Computed values

Fe2 Rh3 Si1 (space group R-3m) / r²SCAN / bulk modulus: 212 GPa
Ga2HfO3 (space group P21/c) / r²SCAN / mass per unit volume: 7.37 g/cm³ / energy above the convex hull of competing phases: 42 meV/atom / E_coh: 5.88 eV atom⁻¹ / density of states at the Fermi energy: 0.05 per eV per atom
YMn₂Cm₂O₄NBr₂ (space group P-4m2) / r²SCAN / V/N: 17.7 Å³/atom
Al1 Hf2 Pt1 (space group Amm2) / r²SCAN / E_form: -0.77 eV atom⁻¹
Cu1 P1 Sn1 (space group Pnma) / HSE06+D3 / theoretical E_gap: 0.00 eV
Cs2 Cu2 Fe2 Li1 Se8 Ta1 (space group P2) / r²SCAN / E_form: -0.85 eV atom⁻¹
Bi1 F1 Fe1 Mo1 O6 Pb1 (space group Cc) / r2SCAN+rVV10 / V/N: 13.9 Å³/atom
Fe1 Mo3 S8 (space group Pm) / r²SCAN (remark: the magnetic order is undecided) / magnetic moment: 0.00 μB per atom